First-principles data

formula, space group, case, method, remark, net spin on the atom (in its Voronoi cell) [electrons], net d spin on the atom (in its PAW sphere) [electrons]
HfZrO₄ (HZO), No. 7, "substitutional Al impurity at the Hf site complexed with a substitutional Ga impurity at the Hf site, polar orthorhombic phase, Hf and Zr in alternate (001) planes, charge -1, spin 1/2, about C1 symmetry, nucleus: Hf with 7 O at 2.05 to 2.30 Å, 3.59 Å from the atom with the most spin", HSE, this charge is never the stable one, 0.000, 0.001